Simulation summary

| Crystal | Functional | Remark | Formation energy of a Cu vacancy, E_f^vac [eV] | Formation energy E_f of the Cu self-interstitial defect [eV] |
|---|---|---|---|---|
| Cu self-diffusion along the Σ7 (321)[-111] symmetric tilt grain boundary in fcc Cu | r2SCAN meta-GGA | this method missed its lab check | 0.35 | 0.49 |